First-principles data

HSE06 predicts that N on O's site next to Nb on Hf's site in monoclinic HfO2 in P21/c (charge -1, spin 1/2, on the O site with 4 Hf at a mean 2.20 Å, about C1 symmetry, nucleus: O with 2 Hf at 2.01 to 2.14 Å and 1 Nb at 2.05 Å, 2.05 Å from the atom with the most spin) (remark: the sign means little, as η is near 1) has a ¹⁷O quadrupole coupling constant of -1.64 MHz and an EFG asymmetry parameter η of 0.96.
r2SCAN on HSE06 geometries gives a ruthenium-on-aluminum substitution (Ru_Al) in alpha-Al2O3 in R-3c (charge +1, spin 1, about C1 symmetry, nucleus: O with 3 Al at 1.89 to 2.06 Å and 1 Ru at 1.98 Å, 1.98 Å from the atom with the most spin) a ¹⁷O quadrupole coupling constant of -3.04 MHz and an atomic spin population (Voronoi partitioning) of 0.062 electrons.